{"compound": "Sn6Co4VMn", "space_group": "Immm, orthorhombic", "method": "r2SCAN meta-GGA", "atomic volume [A^3/atom]": 18.3}
{"compound": "CoHf3", "space_group": "Pm-3n, cubic", "method": "r2SCAN meta-GGA", "atomic volume [A^3/atom]": 18.4}